Computed values

Q: What does hybrid DFT (HSE06) give for an O-vacancy–2H complex near the interface of an Al2O3 overlayer on GaN(0001) (4.8 Å into the amorphous Al2O3 from interface 1, the Ga face, (0001), of GaN against Al2O3) (remark: one site in one model; a metastable level; the passivant doesn't stay bonded at the defect; a nearby site is lower; a lower state of another sort isn't counted; this method missed its lab check)?
A: The Fermi level position above the GaN VBM where the stable charge state changes between +4 and +3 is 2.15 eV.

Q: What does DFT (r2SCAN) give for gallium vacancy near the heterointerface of pseudomorphic Al0.5Ga0.5N grown on GaN(0001) (1.0 Å into the Al0.5Ga0.5N from interface 2, the N face, (000-1), of GaN against Al0.5Ga0.5N, at a site bonded to 4 N) (remark: one site in one model; a metastable level in HSE06; the defect moves or rebonds away from this site; the same calculation in HSE06 missed its lab check)?
A: The Fermi level position above the GaN VBM where the stable charge state changes between +3 and +2 is 0.28 eV.

Task: estimate the TASK result for an O-vacancy–2H complex near the interface of an Al2SiO5 overlayer on GaN(0001) (0.8 Å into the amorphous Al2SiO5 from interface 1, the Ga face, (0001), of GaN against Al2SiO5) (remark: one site in one model; the passivant doesn't stay bonded at the defect; its depth differs with its charge; the same calculation in HSE06 missed its lab check).
Answer: Fermi level position above the GaN VBM where the stable charge state changes between +4 and +2 0.39 eV

Q: What does DFT (r2SCAN) give for the Ga_Si substitutional defect near the SiO2/GaN interface, polar-face model (5.9 Å into the amorphous SiO2 from interface 1, the Ga face, (0001), of GaN against SiO2, at a site bonded to 4 O) (remark: one site in one model; the same calculation in HSE06 missed its lab check)?
A: The Fermi level position above the GaN VBM where the stable charge state changes between 0 and -1 is 0.04 eV.

Task: estimate the hybrid DFT (HSE06) result for a gallium vacancy near the interface of HfO2 with the (0001) surface of GaN (0.9 Å into the GaN from interface 1, the Ga face, (0001), of GaN against HfO2, at a site bonded to 3 N + 1 O) (remark: one site in one model; a metastable level; the defect moves or rebonds away from this site; includes a wider rearrangement of the stack; not converged with the cell's size; this method missed its lab check).
Answer: Fermi level position above the GaN VBM where the stable charge state changes between +3 and -2 1.89 eV, Fermi level position above the GaN VBM where the stable charge state changes between +1 and 0 2.60 eV, E_CBM(GaN) − ε(+1/0) 0.61 eV, Et − Ev (+1/0), a-HfO2 3.66 eV and (+1/0) charge transition level below the CBM of amorphous HfO2 1.90 eV

Task: estimate the HISS result for the H interstitial at Si3N4/polar GaN interfaces (2.7 Å into the amorphous Si3N4 from interface 1, the Ga face, (0001), of GaN against Si3N4, bonded to 1 N at charge +2, bonded to 1 Si at charge -1) (remark: one site in one model; one charge is only metastable; the glass itself may hold the carrier; the defect moves or rebonds away from this site; the same calculation in HSE06 missed its lab check).
Answer: Fermi level position above the GaN VBM where the stable charge state changes between +2 and +1 0.33 eV

Q: What does hybrid DFT (HSE06) give for an H-decorated N vacancy near the interface of Al0.25Ga0.75N grown pseudomorphically on GaN(0001) (1.0 Å into the Al0.25Ga0.75N from interface 1, the Ga face, (0001), of GaN against Al0.25Ga0.75N) (remark: one site in one model; a metastable level; the passivant doesn't stay bonded at the defect; this method missed its lab check)?
A: The Fermi level position above the GaN VBM where the stable charge state changes between +2 and +1 is 2.57 eV.